near-interface W_Ga with added H in a-SiO₂/a-InGaZnO₄ (model 2) (within non-crystalline InGaZnO₄, 4.0 Å from interface no. 1) was studied in HISS (remark: one site in one model; shallow levels aren't counted), where its stable charge state q for any EF in the a-InGaZnO₄ gap equals 4 e.